Calculated properties

MgZn4O5 in R3m by r2SCAN (remark: doubtful: it includes the strain energy of another functional's geometry) -> E_form -1.90 eV atom⁻¹